First-principles data

Formula, Symmetry, Case, Functional, Remark, Result
N2 O1 Zr2, "I4/mmm, #139", at 3 GPa, PBEsol, without LO-TO splitting, top zone-centre optical mode 782 cm^-1
ordered In0.4Ga0.4Al0.2P, "R3m, #160", -1.2% biaxial strain in the (0001) plane, PET-OMat-S (machine-learned potential), -, "strain energy Es 3.084 meV/atom; average in-plane normal stress (+ tensile, − compressive) -1.836 GPa"